Simulation summary

| Compound | Symmetry | Case | Functional | Remark | Result |
|---|---|---|---|---|---|
| geikielite (magnesium titanate) | - | Y substitutional on Mg (Y_Mg), 1-in-8 replacement | DFT (PBEsol) | - | energy of substitution -0.72 eV |
| SrIn5(10-10) slab | P6/mmm | film thickness 17.9 Å | DFT (PBEsol) | - | DOS near EF (about ±0.2 eV) 0.564 states/eV per atom |
| MgHfPt2Sb2 | I-42d | - | DFT (r2SCAN) | - | V/N 21.1 A^3/atom |
| NaLi2MoO3F3 | R3 | - | DFT-LDA | - | effective mass of electrons 5.57 m_0 |
| Ti2Ag | I4/mmm | - | PBEsol+DMFT | - | largest long-lived d-shell local moment in the paramagnetic state 0.117 Bohr magnetons; maximum equal-time d-shell moment 1.680 Bohr magnetons; quasi-particle mass in units of the bare band mass 1.185 |
| Ca5ZnO6(010) slab | C2/m | film thickness 10.0 Å | DFT-LDA | - | calculated Eg 2.16 eV |
| Ti4SnBiN2 | P-6m2 | - | DFT (PBEsol) | - | ΔEf -1.12 eV per atom |
| In2AlN2As | P3m1 | Se substituting for As, 1 in 4 | hybrid DFT (HSE06) | - | DOS near EF (about ±0.4 eV) 0.057 states/eV per atom |
| Ta3CN2 | P-6m2 | H substitutional on N (H_N) (site 1 of 2), 1-in-16 replacement | hybrid DFT (HSE06) | doubtful: it includes the strain energy of another functional's geometry | energy of substitution 3.88 eV |
| HfNb3CN2 | C2 | Si substitutional on C (Si_C), 1-in-5 replacement | hybrid DFT (HSE06) | - | energy of substitution 4.22 eV |
| YNiIn2 | Cmcm | Co substituting for Ni, 1 in 8 | SevenNet-l3i5 (machine-learned potential) | - | energy of substitution 0.49 eV |
| SrMg2CrN4 | Pmn2_1 | O substitutional on N (O_N) (site 1 of 3), 1-in-16 replacement | hybrid DFT (HSE06) | - | calculated largest gap near EF 2.020 eV; calculated occupied-unoccupied gap 2.020 eV; total spin magnetic moment of the cell 1 Bohr magnetons; max. atomic spin moment ms 0.888 Bohr magnetons |